Simulation summary

2H-WTe<sub>2</sub> (P6<sub>3</sub>/mmc, No. 194) was studied in r²SCAN+rVV10, where its D<sub>calc</sub> equals 9.19 g/cm³ and its E<sub>coh</sub> equals 4.54 eV per atom. In experiments on WTe2 (Pmn21), the density is 9.43 g/cm³. GdTa<sub>3</sub>O<sub>6</sub> (P6<sub>3</sub>22, No. 182) was studied in r²SCAN, where its D<sub>calc</sub> equals 10.23 g/cm³, its energy above the lowest-energy combination of other phases equals 46 meV/atom and its E<sub>coh</sub> equals 7.43 eV per atom. Within r²SCAN, K<sub>3</sub>Na<sub>2</sub>AlGe<sub>2</sub>S<sub>8</sub> (P1, No. 1) is found to have a D<sub>calc</sub> of 2.29 g/cm³, an energy above the lowest-energy combination of other phases of 47 meV/atom and an E<sub>coh</sub> of 3.61 eV per atom. Within r²SCAN, TaSi (Cmcm) is found to have a D<sub>calc</sub> of 11.48 g/cm³, an energy above the lowest-energy combination of other phases of 139 meV/atom, an E<sub>coh</sub> of 6.75 eV per atom and a total density of states (TDOS) at E<sub>F</sub> of 0.47 per eV per atom. Within r²SCAN, Ti<sub>4</sub>GeSi<sub>3</sub> (P2<sub>1</sub>/m, No. 11) is found to have a D<sub>calc</sub> of 4.81 g/cm³, an energy above the lowest-energy combination of other phases of 14 meV/atom, an E<sub>coh</sub> of 5.33 eV per atom and a total density of states (TDOS) at E<sub>F</sub> of 0.23 per eV per atom. Within r²SCAN+rVV10, In<sub>7</sub>As<sub>5</sub>S<sub>3</sub> (Cm, No. 8) is found to have a D<sub>calc</sub> of 5.16 g/cm³, an energy above the lowest-energy combination of other phases of 35 meV/atom and an E<sub>coh</sub> of 3.33 eV per atom. In<sub>7</sub>AlO<sub>12</sub> (P2<sub>1</sub>/c, No. 14) (no spin) was studied in r²SCAN, where its D<sub>calc</sub> equals 6.74 g/cm³ and its E<sub>coh</sub> equals 4.70 eV per atom. Within r²SCAN, Zr<sub>3</sub>B<sub>3</sub>N (R-3m, No. 166) is found to have a D<sub>calc</sub> of 6.43 g/cm³, an E<sub>coh</sub> of 7.00 eV per atom and a total density of states (TDOS) at E<sub>F</sub> of 0.282 per eV per atom. Within r²SCAN, Ba3Ti3H2O7 (P4/mmm) is found to have a D<sub>calc</sub> of 5.73 g/cm³, an energy above the lowest-energy combination of other phases of -7 meV/atom, an E<sub>coh</sub> of 5.77 eV per atom and a total density of states (TDOS) at E<sub>F</sub> of 0.14 per eV per atom. Within r²SCAN, Cs3Al3OSe5 (P-1) is found to have a D<sub>calc</sub> of 3.71 g/cm³, an energy above the lowest-energy combination of other phases of 72 meV/atom and an E<sub>coh</sub> of 3.95 eV per atom. TlSn<sub>2</sub>AsTe<sub>2</sub> (P-3m1, No. 164) was studied in r²SCAN+rVV10, where its D<sub>calc</sub> equals 7.27 g/cm³, its energy above the lowest-energy combination of other phases equals 41 meV/atom, its E<sub>coh</sub> equals 3.07 eV per atom and its total density of states (TDOS) at E<sub>F</sub> equals 0.41 per eV per atom. Within r²SCAN, TlLa2TaMo2O12 (P-1) is found to have a D<sub>calc</sub> of 6.45 g/cm³, an energy above the lowest-energy combination of other phases of 7 meV/atom and an E<sub>coh</sub> of 6.31 eV per atom. Within r²SCAN+U, CrNbO<sub>4</sub> (P2/c, No. 13) is found to have a D<sub>calc</sub> of 5.42 g/cm³ and an energy above the lowest-energy combination of other phases of -22 meV/atom. Cu<sub>2</sub>PuO<sub>4</sub> (I4<sub>1</sub>/a, No. 88) was studied in r²SCAN+U, where its D<sub>calc</sub> equals 9.17 g/cm³ and its energy above the lowest-energy combination of other phases equals 85 meV/atom. Within r²SCAN+rVV10, NbSbF<sub>10</sub> (P-1, No. 2) is found to have a D<sub>calc</sub> of 3.94 g/cm³, an energy above the lowest-energy combination of other phases of -6 meV/atom and an E<sub>coh</sub> of 4.40 eV per atom. Within GGA-PBEsol, rock-salt YTe (Fm-3m, No. 225) is found to have a D<sub>calc</sub> of 6.40 g/cm³, an energy above the lowest-energy combination of other phases of 38 meV/atom and a total density of states (TDOS) at E<sub>F</sub> of 0.57 per eV per atom. Within r²SCAN, Gd<sub>2</sub>W<sub>3</sub>O<sub>12</sub> (Pbcn, No. 60) is found to have a D<sub>calc</sub> of 4.73 g/cm³, an energy above the lowest-energy combination of other phases of 32 meV/atom and an E<sub>coh</sub> of 6.69 eV per atom. Experimentally, Gd2W3O12 (C2/c) has a density of 7470 kg/m³, or 7.47 g/cm³. AcOI (P4/nmm, No. 129) was studied in r²SCAN+rVV10, where its D<sub>calc</sub> equals 7.35 g/cm³, its energy above the lowest-energy combination of other phases equals -191 meV/atom and its E<sub>coh</sub> equals 5.82 eV per atom. Within r²SCAN, CuAuAl<sub>4</sub> (P4/mmm, No. 123) is found to have a D<sub>calc</sub> of 6.02 g/cm³, an energy above the lowest-energy combination of other phases of 5 meV/atom, an E<sub>coh</sub> of 3.96 eV per atom and a total density of states (TDOS) at E<sub>F</sub> of 0.28 per eV per atom. Within r²SCAN, CaSc<sub>3</sub>CO<sub>3</sub> (I4<sub>1</sub>32, No. 214) is found to have a D<sub>calc</sub> of 4.05 g/cm³, an E<sub>coh</sub> of 6.49 eV per atom and a total density of states (TDOS) at E<sub>F</sub> of 0.233 per eV per atom. Within GGA-PBEsol, ScNb<sub>5</sub>C<sub>6</sub> (C2/m, No. 12) is found to have a D<sub>calc</sub> of 7.25 g/cm³, an energy above the lowest-energy combination of other phases of -9 meV/atom and a total density of states (TDOS) at E<sub>F</sub> of 0.30 per eV per atom. Within r²SCAN, Sc<sub>2</sub>O<sub>2</sub>Te (P-3m1, No. 164) is found to have a D<sub>calc</sub> of 5.22 g/cm³, an energy above the lowest-energy combination of other phases of 111 meV/atom and an E<sub>coh</sub> of 6.14 eV per atom. Within r²SCAN+U, Ba3BiFeTi3O12 (R3m) is found to have a D<sub>calc</sub> of 6.45 g/cm³ and an energy above the lowest-energy combination of other phases of 7 meV/atom. Mg<sub>4</sub>P<sub>6</sub>ON<sub>12</sub> (I-43m, No. 217) was studied in r²SCAN, where its D<sub>calc</sub> equals 2.94 g/cm³, its energy above the lowest-energy combination of other phases equals -44 meV/atom and its E<sub>coh</sub> equals 4.88 eV per atom. Within GGA-PBEsol, LiAuGe (P6<sub>3</sub>/mmc, No. 194) is found to have a D<sub>calc</sub> of 9.40 g/cm³, an energy above the lowest-energy combination of other phases of -14 meV/atom and a total density of states (TDOS) at E<sub>F</sub> of 0.27 per eV per atom. Ta<sub>3</sub>N<sub>2</sub> (P6<sub>3</sub>/mmc, No. 194) was studied in r²SCAN+rVV10, where its D<sub>calc</sub> equals 15.48 g/cm³, its energy above the lowest-energy combination of other phases equals 143 meV/atom, its E<sub>coh</sub> equals 8.01 eV per atom and its total density of states (TDOS) at E<sub>F</sub> equals 0.26 per eV per atom. Mg<sub>2</sub>TaN<sub>3</sub> (Cmc2<sub>1</sub>, No. 36) was studied in r²SCAN, where its D<sub>calc</sub> equals 5.70 g/cm³, its energy above the lowest-energy combination of other phases equals 53 meV/atom and its E<sub>coh</sub> equals 5.56 eV per atom. Pd4Pt2B (Fddd) was studied in r²SCAN, where its D<sub>calc</sub> equals 13.86 g/cm³, its energy above the lowest-energy combination of other phases equals 2 meV/atom, its E<sub>coh</sub> equals 5.02 eV per atom and its total density of states (TDOS) at E<sub>F</sub> equals 0.76 per eV per atom. Within r²SCAN, Ni<sub>2</sub>MnS<sub>3</sub> (R3m, No. 160) is found to have a D<sub>calc</sub> of 4.97 g/cm³, an energy above the lowest-energy combination of other phases of 21 meV/atom and an E<sub>coh</sub> of 4.24 eV per atom. Within r²SCAN, MoTc6Co (P-6m2) is found to have a D<sub>calc</sub> of 11.06 g/cm³, an E<sub>coh</sub> of 5.89 eV per atom and a total density of states (TDOS) at E<sub>F</sub> of 0.961 per eV per atom. Within r²SCAN+rVV10, Be<sub>4</sub>AsTe<sub>3</sub> (I-42m, No. 121) is found to have a D<sub>calc</sub> of 4.93 g/cm³, an energy above the lowest-energy combination of other phases of 92 meV/atom, an E<sub>coh</sub> of 3.57 eV per atom and a total density of states (TDOS) at E<sub>F</sub> of 0.28 per eV per atom. Within r²SCAN+U, Cs<sub>6</sub>MnHfO<sub>6</sub> (P2<sub>1</sub>, No. 4) is found to have a D<sub>calc</sub> of 5.34 g/cm³ and an energy above the lowest-energy combination of other phases of 37 meV/atom.